Computed values

formula  case  theory  lowest zone-centre optic mode frequency (negative when imaginary) [cm⁻¹]
MoS$_{2}$  two-dimensional crystal, +2% biaxial strain in its plane  DFT-PBEsol  279.2